First-principles data

aniline adsorbed on bare amorphous HfO2, coverage 0.84 per nm², intact
functional: r2SCAN+rVV10
remark: one small patch, and a learned potential made the glass
min. d(N–Hf), adsorbate N to surface Hf: 2.35 angstrom
length of the shortest N-H···O H-bond, measured from the adsorbate H atom to the acceptor: 2.26 angstrom
largest change in d(C–N) from the free to the adsorbed molecule: 0.050 angstrom
largest change in d(N–H) from the free to the adsorbed molecule: 0.018 angstrom